| crystal | symmetry | method | ΔE_f [eV atom⁻¹] |
|---|---|---|---|
| Heusler Rh2MnSn | Fm-3m, no. 225 | r2SCAN meta-GGA | -0.60 |
| P8O17 | Pm | r2SCAN+rVV10 | -1.98 |
| BaMg2Au4 | I4/mmm, no. 139 | r2SCAN meta-GGA | -0.63 |
| PbNb2O6 | P21/c, no. 14 | r2SCAN meta-GGA | -2.54 |
| K2NbVO6 | Cm, no. 8 | r2SCAN meta-GGA | -2.62 |
| ZnSnSe2 | R3m, no. 160 | r2SCAN+rVV10 | -0.55 |
| ZrTi2O | Cmmm | r2SCAN meta-GGA | -1.56 |
| RbVF6 | R-3, no. 148 | r2SCAN+rVV10 | -3.13 |